First-principles data

crystal & space group & case & experiment & functional & result \\
\hline
CdO & Pm-3m & (310) surface & CdO (Fm-3m): mean surface energy 0.5 J/m² (rough surface enthalpy from heat of dissolution of powder, heat of solution calorimetry) & r²SCAN & surface energy 0.65 J/m² \\
ScZr$_{2}$Sb & Cmcm & - & - & r²SCAN & shear modulus 42 GPa; Young's modulus 108 GPa \\
Na$_{3}$InO$_{3}$ & P-1 & missing O atom ($\mathrm{v_{O}}$) & - & the study of a defect (r²SCAN, against HSE06's band edges) & mid-gap formation energy of an O vacancy at the oxygen-poor limit -0.42 eV \\
TiZn2In & P4/mmm & - & - & r²SCAN+rVV10 & formation energy -0.24 eV per atom \\
HgGa$_{4}$As$_{4}$S & Cm & - & - & HSE06+D3 & calculated band gap 1.33 eV \\
scheelite-type ScVO4 & I41/a & interstitial V & - & the study of a defect (r²SCAN, against HSE06's band edges) & defect's formation energy in mid-gap, under the growth that favours it 0.71 eV; interstitial's formation energy in mid-gap, from its element -2.73 eV \\
Ge$_{5}$Te$_{6}$ & C2/m & - & - & HSE06 & calculated least direct gap 0.68 eV \\
Ca$_{2}$Zn(PO$_{4}$)$_{2}$ & P-1 & - & - & r²SCAN & density 3.31 g/cm³; cohesive energy 5.47 eV/atom \\